Calculated properties

## cotunnite-type magnesium dihydride
PET-OMAD-S (machine-learned potential) results
energy relative to the rutile structure: 61.91 meV/atom

## pyrite-type magnesium difluoride
rSCAN results
remark: doubtful: it includes the strain energy of another functional's geometry
energy relative to the rutile structure: 53.16 meV/atom